First-principles data

According to LAK on r2SCAN geometries, a Zn atom (bonded to 5 O; 3.78 Å from the defect) at interstitial H (charge -1; as a hydroxyl; nearest metals Ga at 2.5 Å, In at 2.6 Å, In at 2.8 Å, In at 2.8 Å and In at 3.1 Å) in amorphous InGaZnO4 of low density (5.24 g/cm³) (remark: such values missed their lab check; a learned potential made the glass; metals trap two of the electrons, and in HSE06 such forms are almost never as stable as charge +1) has a nuclear quadrupole coupling constant C_Q of ⁶⁷Zn of 19.1 MHz.